Calculated properties

gaseous TiCl4(NMe3), name: tetrachloro(trimethylamine)titanium | binary-encounter-Bethe (BEB) theory on G0W0 levels//ωB97X-D3(BJ) (remark: not checked against measurements) | maximum total electron-impact ionization cross section: 28.6 Å² | energy of the electron-impact ionisation cross-section maximum: 72 eV
gaseous TiCl(NH2)2, name: diamidochlorotitanium | binary-encounter-Bethe (BEB) theory on G0W0 levels//ωB97X-D3(BJ) (remark: not checked against measurements) | maximum total electron-impact ionization cross section: 13.3 Å² | energy of the electron-impact ionisation cross-section maximum: 74 eV
gaseous BMe3(OH2), name: aquatrimethylboron | binary-encounter-Bethe (BEB) theory on G0W0 levels//ωB97X-D3(BJ) (remark: this method missed its lab check) | maximum total electron-impact ionization cross section: 14.8 Å²
gaseous InFBr2, name: dibromofluoroindium | binary-encounter-Bethe (BEB) theory on Hartree-Fock orbitals with an ωB97M-V threshold (remark: this method missed its lab check) | maximum total electron-impact ionization cross section: 11.5 Å²
gaseous PEt2, name: diethylphosphorus | binary-encounter-Bethe (BEB) theory on Hartree-Fock orbitals with an ωB97M-V threshold (remark: this method missed its lab check) | maximum total electron-impact ionization cross section: 14.9 Å²
gaseous AsHBr2, name: dibromoarsine | binary-encounter-Bethe (BEB) theory on G0W0 levels//ωB97X-D3(BJ) (remark: this method missed its lab check) | maximum total electron-impact ionization cross section: 13.1 Å²
gaseous SbMe2(NCO), name: (isocyanato)dimethylantimony | binary-encounter-Bethe (BEB) theory on G0W0 levels//ωB97X-D3(BJ) (remark: this method missed its lab check) | maximum total electron-impact ionization cross section: 15.5 Å²
gaseous WOCl3, name: trichlorooxotungsten | binary-encounter-Bethe (BEB) theory on G0W0 levels//ωB97X-D3(BJ) (remark: not checked against measurements) | maximum total electron-impact ionization cross section: 15.8 Å² | energy of the electron-impact ionisation cross-section maximum: 74 eV
gaseous Se(SiMe3)Cl, name: chloro(trimethylsilyl)selenium | binary-encounter-Bethe (BEB) theory on G0W0 levels//ωB97X-D3(BJ) (remark: this method missed its lab check) | maximum total electron-impact ionization cross section: 21.1 Å²
gaseous AlCl2(dmp), name: dichloro(3-dimethylaminopropyl)aluminium | binary-encounter-Bethe (BEB) theory on Hartree-Fock orbitals with an ωB97M-V threshold (remark: this method missed its lab check) | maximum total electron-impact ionization cross section: 23.3 Å²
gaseous YOBr, name: bromooxoyttrium | binary-encounter-Bethe (BEB) theory on G0W0 levels//ωB97X-D3(BJ) (remark: not checked against measurements) | maximum total electron-impact ionization cross section: 11.7 Å² | energy of the electron-impact ionisation cross-section maximum: 67 eV
gaseous AlMe2(CF3), name: dimethyl(trifluoromethyl)aluminium | binary-encounter-Bethe (BEB) theory on G0W0 levels//ωB97X-D3(BJ) (remark: this method missed its lab check) | maximum total electron-impact ionization cross section: 14.0 Å²
gaseous Al(SH), name: (sulfanyl)aluminium | binary-encounter-Bethe (BEB) theory on G0W0 levels//ωB97X-D3(BJ) (remark: this method missed its lab check) | maximum total electron-impact ionization cross section: 8.45 Å²
gaseous NbF5(C2H4), name: (ethylene)pentafluoroniobium | binary-encounter-Bethe (BEB) theory on G0W0 levels//ωB97X-D3(BJ) (remark: not checked against measurements) | maximum total electron-impact ionization cross section: 14.7 Å² | energy of the electron-impact ionisation cross-section maximum: 102 eV
gaseous SiMe2(NC4H8), name: dimethyl(pyrrolidino)silicon | binary-encounter-Bethe (BEB) theory on Hartree-Fock orbitals with an ωB97M-V threshold (remark: this method missed its lab check) | maximum total electron-impact ionization cross section: 21.3 Å²
gaseous SbO2, name: antimony dioxide | binary-encounter-Bethe (BEB) theory on Hartree-Fock orbitals with an ωB97M-V threshold (remark: this method missed its lab check) | maximum total electron-impact ionization cross section: 7.07 Å²
gaseous WCl2(NH2), name: amidodichlorotungsten | binary-encounter-Bethe (BEB) theory on G0W0 levels//ωB97X-D3(BJ) (remark: not checked against measurements) | maximum total electron-impact ionization cross section: 15.7 Å² | energy of the electron-impact ionisation cross-section maximum: 68 eV
gaseous CrO2Et2, name: diethyldioxochromium | binary-encounter-Bethe (BEB) theory on G0W0 levels//ωB97X-D3(BJ) (remark: not checked against measurements) | maximum total electron-impact ionization cross section: 18.6 Å² | energy of the electron-impact ionisation cross-section maximum: 82 eV
gaseous TeMe(SMe), name: (methanethiolato)(methyl)tellurium | binary-encounter-Bethe (BEB) theory on Hartree-Fock orbitals with an ωB97M-V threshold (remark: this method missed its lab check) | maximum total electron-impact ionization cross section: 14.9 Å²
gaseous Sb(NEtMe)2(OH), name: bis(ethylmethylamido)(hydroxo)antimony | binary-encounter-Bethe (BEB) theory on Hartree-Fock orbitals with an ωB97M-V threshold (remark: this method missed its lab check) | maximum total electron-impact ionization cross section: 26.0 Å²
gaseous GaH(OMe), name: hydrido(methoxo)gallium | binary-encounter-Bethe (BEB) theory on Hartree-Fock orbitals with an ωB97M-V threshold (remark: this method missed its lab check) | maximum total electron-impact ionization cross section: 7.79 Å²
gaseous Si(vinyl)3, name: trivinylsilicon | binary-encounter-Bethe (BEB) theory on G0W0 levels//ωB97X-D3(BJ) (remark: this method missed its lab check) | maximum total electron-impact ionization cross section: 19.7 Å²
gaseous Ir(acac)(cod), name: (acetylacetonato)(1,5-cyclooctadiene)iridium | binary-encounter-Bethe (BEB) theory on G0W0 levels//ωB97X-D3(BJ) (remark: not checked against measurements) | maximum total electron-impact ionization cross section: 47.2 Å² | energy of the electron-impact ionisation cross-section maximum: 72 eV
gaseous InF3(NHMe2), name: (dimethylamine)trifluoroindium | binary-encounter-Bethe (BEB) theory on Hartree-Fock orbitals with an ωB97M-V threshold (remark: this method missed its lab check) | maximum total electron-impact ionization cross section: 13.1 Å²